We ran rVV10 on the point defect Co_In (site 1 of 2) in In₃Te₄ in #166 (substituted fraction x = 1/12) (remark: doubtful) and found that its ΔE_sub is 0.98 eV.